Within DFT (r2SCAN), AgHg2InSe3S (Cm) is found to have an energy of mixing from AgHg2InS4 and AgHg2InSe4 in the I-42m structure of 1.636 meV/atom.